Calculated properties

optB88-vdW//rev-vdW-DF2 predicts that (CH3)2NNH2* dissociation to CH3N(CH2)NH2* and H* on the Rh(111) surface at a Cp precoverage of 1.9 nm⁻² (periodic surface cell of 1.57 square nanometres) (remark: the same calculation in rev-vdW-DF2 missed its lab check on clean surfaces' barriers; the clean surface's cell may differ in width) has a coverage-induced shift of the transition-state energy from its clean-surface value, both relative to the gas phase of 0.41 eV.
r²SCAN+rVV10//rev-vdW-DF2 gives the reaction Mo(PhEt)2* → Mo(cyclo[C(CHCH3)CHCHCHCHCH])(PhEt)* + H* on Mo(110) precovered with 9.1 CO per nm² (1.75 nm² cell, PhEt: ethylbenzene) (remark: the same calculation in rev-vdW-DF2 missed its lab check on clean surfaces' barriers; it binds differently on the clean surface) a coverage-induced shift of the transition-state energy from its clean-surface value, both relative to the gas phase of 0.34 eV.